Computed values

| Compound | Case | Functional | Remark | log10 of the high-pressure-limit rate constant (cm³ molecule⁻¹ s⁻¹) at 100 °C | log10 of the high-pressure-limit rate constant (cm³ molecule⁻¹ s⁻¹) at 200 °C | log10 of the high-pressure-limit rate constant (cm³ molecule⁻¹ s⁻¹) at 300 °C | log10 of the high-pressure-limit rate constant (cm³ molecule⁻¹ s⁻¹) at 400 °C |
|---|---|---|---|---|---|---|---|
| gas-phase reaction of the rhodium amidinate complex Rh(Me-amd)(CO)$_2$ with NH$_2$ to form Rh(CH$_3$NC(CH$_3$)NCH$_2$)(CO)$_2$ and NH$_3$ | Me-amd: N,N'-dimethylacetamidinate | transition-state theory with Eckart tunneling on ωB97M-V//ωB97X-D3(BJ) | not checked against measurements; overstated, as the saddle lies below the reactants | -13.5 | -13.7 | -13.7 | -13.8 |
| metathesis reaction WH$_2$Br$_3$ + SiH$_4$ → WH$_3$Br$_2$ + SiH$_3$Br in the gas phase | - | transition-state theory with Eckart tunneling on PBE0-D3(BJ)//ωB97X-D3(BJ) | not checked against measurements; strong spin-orbit coupling is left out | -21.7 | -20.1 | -19.0 | -18.2 |
| the gas-phase silylation Ir(hfac)(CO)2 + SiH4 → Ir(SiH3)(CO)2 + Hhfac | Hhfac: hexafluoroacetylacetone (enol), hfac: hexafluoroacetylacetonate | transition-state theory with Eckart tunneling on r2SCAN-D4//ωB97X-D3(BJ) | not checked against measurements | -25.5 | -21.4 | -19.0 | -17.9 |
| oxidative addition Rh(CH$_2$CHCH$_2$)(CO)(g) + HF(g) → RhH(CH$_2$CHCH$_2$)F(CO)(g) | - | transition-state theory with Eckart tunneling on PBE0-D3(BJ)//ωB97X-D3(BJ) | the same calculation in ωB97M-V missed its lab check on rates; may be far slower at low pressure | -18.5 | -17.4 | -16.6 | -16.1 |